Calculated properties

* Zr$_4$TiC$_4$ (space group I4/m): PET-OMat-S (machine-learned potential) (remark: without LO-TO splitting) top optical phonon 637 cm-1